{"formula": "MnMgSTe", "sg": "#123", "xc": "DFT-r2SCAN", "remark": "not the ground state", "energy of formation [eV per atom]": -0.92}